At the the study of doping limits (r2SCAN, against HSE06's band edges) level, Hf<sub>2</sub>N<sub>2</sub>Te in #71 shows a p-type dopability limit above the valence band edge of -0.62 eV.
At the HSE06 level, K2NiF4-type Ca<sub>2</sub>SiO<sub>4</sub> shows a theoretical smallest direct gap of 6.94 eV.
According to r²SCAN, Y<sub>2</sub>Re<sub>3</sub>Ir in #166 has a volume per atom of 18.4 Å³ per atom.
According to r²SCAN, tetragonal Sr<sub>2</sub>NiWO<sub>6</sub> has a net magnetization of 0.00 μ_B/atom.
According to r²SCAN, NbCrSi in #189 has a volumetric mass density of 6.52 g/cm3, a decomposition energy ΔE<sub>d</sub> (compound minus competing phases) of 29 meV per atom, a cohesion energy of 5.33 eV/atom and a N(E<sub>F</sub>) of 0.48 per eV per atom. Measurements on it find a density of 6.6 g/cm³ (Fe2P type, direct density measurement).
According to HSE06, Cu2In2TeS3 in C2 has a theoretical bandgap of 1.05 eV.
At the r²SCAN level, Na2TlInSeS3 in R3m shows a net magnetization of 0.00 μ_B/atom.
At the r²SCAN level, Pt<sub>2</sub>SbTe in #187 shows a volume per atom of 21.5 Å³ per atom.
According to r²SCAN, BiGeBO<sub>5</sub> in #144 has a theoretical smallest direct gap of 4.17 eV.
At the PBEsol level, SrZr<sub>4</sub>N<sub>5</sub> in #12 shows a rigidity modulus of 145 GPa and a tensile modulus of 354 GPa.
At the HSEsol level, In<sub>15</sub>BAs<sub>16</sub> in #217 shows a formation enthalpy of -0.28 eV/atom.
At the r²SCAN level, AuIn2 in Fm-3m shows a formation enthalpy of -0.31 eV/atom. Experiment gives it a formation enthalpy of -18 kcal/mol, or -0.26 eV/atom (298.15 K).
At the DD-RSH-CAM, as a correction to r2SCAN+rVV10 level, the (010) surface of GaTi2VO8 in Pc shows an ionization energy (IE) calculated with the DD-RSH-CAM hybrid functional of 9.76 eV and an electron affinity χ calculated with DD-RSH-CAM of 6.17 eV.
At the r²SCAN level, NaSr7Zn8O16 in Cm shows a volumetric mass density of 5.39 g/cm3, a decomposition energy ΔE<sub>d</sub> (compound minus competing phases) of 22 meV per atom, a cohesion energy of 4.39 eV/atom and a N(E<sub>F</sub>) of 0.23 per eV per atom.
At the r2SCANh level, Ge<sub>23</sub>N<sub>32</sub>Te in #166 (spin-restricted) shows a theoretical bandgap of 1.04 eV.
According to HSE06, KNaBiS2 in P-1 has a theoretical smallest direct gap of 1.99 eV.
According to r2SCAN+rVV10, Rb4NaVWO4F8 in Cm has a volumetric mass density of 4.40 g/cm3, a decomposition energy ΔE<sub>d</sub> (compound minus competing phases) of 43 meV per atom and a cohesion energy of 4.82 eV/atom.
At the r2SCAN+rVV10 level, NaPaF6 in P42/m shows an incompressibility of 44 GPa.
At the r2SCAN+rVV10 level, TiSi2N4 in P-3m1 shows a volumetric mass density of 3.73 g/cm3, a decomposition energy ΔE<sub>d</sub> (compound minus competing phases) of 99 meV per atom and a cohesion energy of 6.21 eV/atom.
At the r²SCAN level, SrCaInTaO<sub>6</sub> in #7 shows a rigidity modulus of 81 GPa and a tensile modulus of 209 GPa.
At the r2SCAN+rVV10 level, Cs<sub>7</sub>K<sub>2</sub>Ag<sub>3</sub>As<sub>2</sub>I<sub>6</sub> in #166 shows a volume per atom of 39.6 Å³ per atom.
According to r2SCAN+rVV10, Ba<sub>2</sub>YCu<sub>2</sub>Si<sub>2</sub> in #166 has a volumetric mass density of 4.66 g/cm3, a decomposition energy ΔE<sub>d</sub> (compound minus competing phases) of 28 meV per atom, a cohesion energy of 4.30 eV/atom and a N(E<sub>F</sub>) of 0.32 per eV per atom.
According to HSE06, Cu<sub>2</sub>MgSiTeSe<sub>3</sub> in #8 has a theoretical smallest direct gap of 1.82 eV and a theoretical band gap in the presence of spin-orbit coupling of 1.73 eV.
At the r²SCAN level, the (111) surface plane of L12 Pd<sub>3</sub>Au in #221 (remark: on (111), nearest to Pd) shows a r2SCAN activation energy for H<sub>2</sub>O dissociation from the gas phase of 0.80 eV, a dissociation barrier of adsorbed H<sub>2</sub>O (r2SCAN) of 1.16 eV, an E<sub>TS</sub>(H<sub>2</sub>O dissociation, r²SCAN) of 0.8 eV and a r²SCAN co-adsorption energy of adjacent H<sub>2</sub>O fragments of 0.12 eV.